Relaxed structures from a DFT study of Ag on Hf's site in HfZrO4 (Pc); polar orthorhombic phase, Hf and Zr in alternate (001) planes

They can include metastable forms, forms that only their symmetry keeps from distorting, and reference structures, such as a clean host or a free molecule. Many lattices were held, and may come from another functional. Learned potentials proposed many of the starting structures, and made any amorphous part.

A supercell with the defect (1 Ag, 23 Hf, 96 O and 24 Zr atoms, charge +1), relaxed in HSE06:
144
Lattice="-5.2731 -10.1022 5.0861 -5.25 5.0511 -10.1482 5.2808 -5.0511 -10.1641" pbc="T T T"
Zr -0.135 -1.179 -17.758
O -1.367 -4.868 -16.511
O -1.409 0.188 -16.485
O -0.717 -2.195 -15.962
Hf -2.434 -6.232 -15.244
Hf 0.197 -3.855 -15.223
Hf -2.437 -1.176 -15.225
O -3.817 -5.224 -13.991
O -1.182 -4.873 -13.983
O -3.817 -0.183 -13.962
O -1.181 0.178 -13.962
O -4.561 -7.924 -13.422
O -1.921 -7.225 -13.447
O -4.56 -2.867 -13.42
O 0.719 -2.85 -13.438
O -1.917 -2.181 -13.432
Zr -2.784 -8.908 -12.68
Zr -5.409 -6.24 -12.686
Zr -0.14 -6.229 -12.704
Zr -2.776 -3.866 -12.699
Zr 2.483 -3.864 -12.679
Zr -0.145 -1.177 -12.678
Zr -2.77 1.182 -12.686
O -4.072 -10.276 -11.397
O -1.489 -9.933 -11.395
O -4.016 -5.247 -11.421
O 1.217 -5.218 -11.413
O -1.408 -4.858 -11.416
O 3.861 -4.881 -11.415
O -4.054 -0.159 -11.412
O -1.412 0.18 -11.4
O -3.362 -7.897 -10.876
O -0.73 -7.254 -10.915
O -5.983 -7.235 -10.865
O -3.394 -2.837 -10.889
O 1.911 -2.847 -10.876
O -0.73 -2.207 -10.886
O -3.34 2.203 -10.87
O -5.916 -2.157 -10.766
Hf 0.167 -8.92 -10.181
Hf -2.432 -6.236 -10.163
Hf 2.812 -6.225 -10.16
Hf -5.036 1.206 -10.151
Hf -2.46 -11.278 -10.136
Hf -5.081 -8.916 -10.138
Hf -5.044 -3.948 -10.119
Hf 0.182 -3.871 -10.146
Hf -2.436 -1.183 -10.14
O -3.807 -10.267 -8.874
O -1.142 -9.953 -8.881
O -3.821 -5.236 -8.901
O 1.44 -5.243 -8.888
O -6.464 -4.868 -8.86
O -1.185 -4.886 -8.885
O 4.072 -4.88 -8.89
O -3.792 -0.181 -8.872
O -6.413 0.122 -8.889
O -1.166 0.171 -8.879
O 3.354 -7.256 -8.38
O -1.904 -7.249 -8.369
O 0.71 -2.861 -8.356
O -1.904 -2.183 -8.355
O -4.577 2.154 -8.351
O -1.916 -12.296 -8.349
O 0.722 -7.966 -8.342
O -4.549 -7.921 -8.337
O -7.185 -7.234 -8.348
O -4.545 -2.889 -8.344
O -7.199 -2.172 -8.203
Zr -0.154 -11.319 -7.6
Zr -2.769 -8.917 -7.595
Zr 2.489 -8.908 -7.612
Zr -5.415 -6.257 -7.588
Zr -0.139 -6.253 -7.609
Zr -8.084 -3.946 -7.559
Zr -2.762 -3.869 -7.606
Zr 2.476 -3.864 -7.616
Zr -0.131 -1.169 -7.589
Zr -2.757 1.184 -7.596
Zr -5.316 -1.212 -7.542
O 1.227 -10.284 -6.378
O -4.031 -5.232 -6.35
O -4.048 -10.279 -6.312
O -1.409 -9.928 -6.325
O -9.316 -5.247 -6.31
O 1.222 -5.222 -6.333
O -6.677 -4.888 -6.311
O -1.399 -4.868 -6.324
O -4.028 -0.173 -6.305
O -1.408 0.181 -6.324
O -0.73 -12.305 -5.798
O -3.344 -7.901 -5.794
O 1.91 -7.908 -5.808
O -5.981 -7.254 -5.782
O -0.714 -7.252 -5.809
O -8.628 -2.869 -5.773
O -3.363 -2.829 -5.837
O 1.896 -2.814 -5.822
O -5.998 -2.221 -5.825
O -0.713 -2.185 -5.793
O -3.359 2.21 -5.812
Hf 0.171 -13.98 -5.062
Hf -2.461 -11.276 -5.059
Hf 0.179 -8.931 -5.084
Hf -2.444 -6.225 -5.073
Hf -5.073 -3.894 -5.072
Hf 0.184 -3.866 -5.071
Hf -2.445 -1.178 -5.053
Hf -5.073 -8.921 -5.043
Hf -7.711 -6.23 -5.038
O -3.813 -10.272 -3.783
O -1.197 -9.915 -3.804
O -9.101 -5.239 -3.789
O -3.82 -5.222 -3.85
O -6.461 -4.865 -3.797
O -1.187 -4.852 -3.789
O -3.825 -0.157 -3.803
O -1.188 0.191 -3.812
O -1.929 -12.279 -3.268
O -4.536 -7.909 -3.251
O -7.208 -7.242 -3.27
O -1.902 -7.222 -3.28
O 0.711 -2.877 -3.273
O -4.556 -2.83 -3.336
O -1.934 -2.174 -3.274
Zr -0.154 -6.218 -2.55
Zr -2.754 -8.883 -2.532
Zr -5.428 -6.221 -2.515
Zr -2.846 -3.873 -2.51
Zr -0.176 -1.204 -2.544
O -4.233 -5.047 -1.394
O -4.031 -10.168 -1.227
O -1.388 -9.895 -1.243
O -1.499 -4.954 -1.247
O -0.745 -2.237 -0.75
O -3.259 -7.807 -0.65
O -5.983 -7.243 -0.708
O -3.383 -2.81 -0.735
Hf -2.45 -11.267 0.011
Hf -5.096 -8.883 0.056
Ag -2.22 -6.289 0.216
O -3.731 -5.254 1.169
O -3.846 -10.306 1.286
O -4.562 -7.946 1.846
